Computed values

Rh6ScAs4 [P-6m2, #187], neutral vacant rhodium site (11-fold site), 33-atom host supercell by DFT-r2SCAN => density of states within about 0.4 eV of the Fermi level 0.494 states/eV per atom
CaTaN2 [R-3m], (10-10) surface, 5.4 Å film by DFT-HSE06 => density of states within about 0.2 eV of the Fermi level 0.222 states/eV per atom